Within DFT-PBEsol, a Ta-for-vanadium substitution in 211 MAX phase V$_{2}$AlC (sublattice concentration 1/16) is found to have a density of states within about 0.4 eV of the Fermi level of 0.529 states/eV per atom.
Within SOGGA, the (110) surface of Fe2HfF8 (space group I-42m) (3.5 Å film) is found to have a largest spin moment on one atom of 3.633 μB.